## wurtzite aluminium nitride (P63mc, hexagonal), Ge dopant on an Al site (GeAl), charge +1
r²SCAN results
remark: such values missed their lab check
initial-state N 1s binding-energy shift from the perfect crystal (mean over 4 atoms 1.9 Å from the defect's centre): 1.40 eV
initial-state N 1s binding-energy shift from the perfect crystal (one atom 3.1 Å from the defect's centre): 0.50 eV

## wurtzite gallium mononitride (P63mc, hexagonal), Ge dopant on a Ga site neighboring F at an interstitial site (Ge_Ga–F_i), charge 0
r²SCAN results
remark: such values missed their lab check
initial-state N 1s binding-energy shift from the perfect crystal (mean over 2 atoms 1.9 Å from the defect's centre, the lower in value of 2 sorts there): 0.15 eV
initial-state N 1s binding-energy shift from the perfect crystal (one atom 1.9 Å from the defect's centre, the higher in value of 2 sorts there): 0.21 eV
initial-state N 1s binding-energy shift from the perfect crystal (one atom 2.9 Å from the defect's centre): 0.48 eV
initial-state N 1s binding-energy shift from the perfect crystal (one atom 3.0 Å from the defect's centre, the lower in value of 2 sorts there): -0.40 eV
initial-state N 1s binding-energy shift from the perfect crystal (mean over 2 atoms 3.0 Å from the defect's centre, the higher in value of 2 sorts there): -0.33 eV